Ni14GaGe (space group P4/mmm) by r2SCAN with spin–orbit coupling → magnetocrystalline anisotropy K 0.14 MJ/m³, magnetocrystalline energy 0.013 meV per magnetic atom, anisotropy field 0.62 T, magnetic hardness parameter κ 0.74, theoretical maximum energy product 63 kJ/m³
Amm2 BaTiO3(100) on P4/nmm LiOH(001) by r2SCAN+rVV10 → W_sep 0.71 J m-2, interfacial dipole shift 2.27 eV
C2/m TaSb2(001) on R-3m B(10-11) by r2SCAN+rVV10 → interfacial dipole shift -1.24 eV
Cu6CrO8 (space group Pm-3), at 600 K by r2SCAN+U → 100 × F_cubic/F_harmonic at classical thermal displacements 24, percent of heat-carrying phonon scattering due to four-phonon processes 12, tunnelling contribution as a percentage of thermal conductivity 12